[PBEsol ΔSCF on r2SCAN+rVV10 geometries] α-cristobalite SiO2(101) with 2.4 OSiMe3 and 2.4 OH per nm², O atom (in a molecule with no bond to the surface; bonded to 2 H; accepting an H bond from O, donating 2 H bonds to O) of intact adsorbed H2O, coverage 0.61 per nm² (remark: its lab check passed, but had no case like this; one of several forms of this termination): O 1s binding energy (referenced to the vacuum level of the adsorbate-free surface, calibrated to one measured line) = 537.63 eV, O 1s chemical shift referenced to the substrate's own O 1s line = 0.40 eV